Simulation summary

1. AlH2(hfac) adsorbed on Al/Cu-terminated θ-CuAl2(101), hfac: hexafluoroacetylacetonate: optB88-vdW//rev-vdW-DF2 (remark: the same calculation in rev-vdW-DF2 missed its lab check on binding energies) Gibbs free energy change on adsorption (harmonic) at 200 °C and 10 Pa -0.68 eV, Gibbs free energy change on adsorption (harmonic) at 300 °C and 10 Pa -0.37 eV, Gibbs free energy change on adsorption (harmonic) at 400 °C and 10 Pa -0.06 eV
2. adsorbed CH3C(CH2)CH3 on Al-terminated Ni2Al3(10-11): optB88-vdW//rev-vdW-DF2 (remark: the same calculation in rev-vdW-DF2 missed its lab check on binding energies) Gibbs free energy change on adsorption (harmonic) at 200 °C and 10 Pa -0.26 eV, Gibbs free energy change on adsorption (harmonic) at 300 °C and 10 Pa 0.01 eV, Gibbs free energy change on adsorption (harmonic) at 400 °C and 10 Pa 0.28 eV
3. CH3CH(CH3)NC(CH3)NC(CH3)CH3 adsorbed on Al-terminated NiAl(100): r²SCAN+rVV10//rev-vdW-DF2 (remark: the same calculation in rev-vdW-DF2 missed its lab check on binding energies) Gibbs free energy change on adsorption (harmonic) at 200 °C and 10 Pa -2.18 eV, Gibbs free energy change on adsorption (harmonic) at 300 °C and 10 Pa -1.85 eV, Gibbs free energy change on adsorption (harmonic) at 400 °C and 10 Pa -1.53 eV